1. CeS in Fm-3m: PBEsol polycrystalline shear modulus G 55.6 GPa, E_iso 141 GPa, isotropic Poisson ratio ν 0.263, c11 269 GPa, c12 13.9 GPa, c13 13.9 GPa
2. alpha-NbO2: revTPSS unit-cell parameter a 13.732 angstrom, c-axis lattice parameter 6.018 angstrom [lab value: a = 4.837 Å (tetragonal, subcell; superstructure a is 2√2 times larger, X-ray and electron diffraction)]